atomic F adsorbed on bare Pd(111), coverage 0.95 per nm² by r2SCAN+rVV10 -> shortest adsorbate–surface F–Pd distance 2.22 Å